## carbon ditelluride in Cmce
vdW-DF-C09 results
lowest zone-center optical phonon frequency (negative if imaginary): 45.19 1/cm

## TiV2N in P4/nmm
PBEsol results
lowest zone-center optical phonon frequency (negative if imaginary): 119.5 1/cm

## NbAl6 in C2/m
PET-OMAD-S (machine-learned potential) results
lowest zone-center optical phonon frequency (negative if imaginary): 97.55 1/cm

## Ru8Co in I4/mmm
PET-OMat-S (machine-learned potential) results
lowest zone-center optical phonon frequency (negative if imaginary): -188.0 1/cm

## K3AgH4 in Imm2
PBEsol results
lowest zone-center optical phonon frequency (negative if imaginary): -149.5 1/cm

## AuNiAl2 in P3m1
PET-OMat-S (machine-learned potential) results
lowest zone-center optical phonon frequency (negative if imaginary): 77.83 1/cm

## YScSb in P4/nmm
PET-MAD-S 1.6 (machine-learned potential) results
lowest zone-center optical phonon frequency (negative if imaginary): 81.77 1/cm

## TaTi2 in P63/mmc
MACE-MPA-0 (machine-learned potential) results
remark: doubtful: it relaxed to a cell whose proportions differ from the given one's by over 8%
lowest zone-center optical phonon frequency (negative if imaginary): -79.23 1/cm

## Y2FePt3Si4 in P-4m2
HSE06 results
lowest zone-center optical phonon frequency (negative if imaginary): 78.04 1/cm

## Sr2CN2H2 in P-3m1
PBEsol results
lowest zone-center optical phonon frequency (negative if imaginary): 64.36 1/cm

## Cu4SnSb in P4mm
SevenNet-l3i5 (machine-learned potential) results
lowest zone-center optical phonon frequency (negative if imaginary): 72.01 1/cm

## BeZn5S5Se in P3m1
PBEsol results
lowest zone-center optical phonon frequency (negative if imaginary): 42.48 1/cm
mean electronic dielectric constant ε∞: 6.087
zero-frequency electronic refractive index (directional average): 2.467

## Pb4Ge7C5 in Pm
PET-OMat-S (machine-learned potential) results
lowest zone-center optical phonon frequency (negative if imaginary): -27.78 1/cm

## LaCoIr in Imma, at 10 GPa
MACE-MPA-0 (machine-learned potential) results
lowest zone-center optical phonon frequency (negative if imaginary): 78.08 1/cm

## HgBe3S3Te in P3m1
PET-MAD-S 1.6+D3(BJ) (machine-learned potential) results
lowest zone-center optical phonon frequency (negative if imaginary): 34.10 1/cm

## RuCu2Al3 in P-3m1
PET-OMat-S (machine-learned potential) results
lowest zone-center optical phonon frequency (negative if imaginary): 115.6 1/cm

## CaHgPH in R-3m
PBEsol results
lowest zone-center optical phonon frequency (negative if imaginary): 50.60 1/cm

## CoCu5Ni2 in I4/mmm
EAM (force field) results
lowest zone-center optical phonon frequency (negative if imaginary): 134.6 1/cm

## Pb5ZnSe5Te in P3
PET-OMat-S (machine-learned potential) results
lowest zone-center optical phonon frequency (negative if imaginary): 31.74 1/cm

## La3CuN3 in P4/mmm
MACE-MPA-0 (machine-learned potential) results
lowest zone-center optical phonon frequency (negative if imaginary): 73.32 1/cm

## TaVGe in Imma
HSE06 results
lowest zone-center optical phonon frequency (negative if imaginary): 104.7 1/cm

## Mg3CdSnO6 in R3m
PET-OMat-S (machine-learned potential) results
lowest zone-center optical phonon frequency (negative if imaginary): 41.47 1/cm

## CrRu8 in I4/mmm
PET-OMat-S (machine-learned potential) results
lowest zone-center optical phonon frequency (negative if imaginary): 122.0 1/cm

## TiRu5CoAl5 in I-4m2
PET-OMat-S (machine-learned potential) results
lowest zone-center optical phonon frequency (negative if imaginary): 121.0 1/cm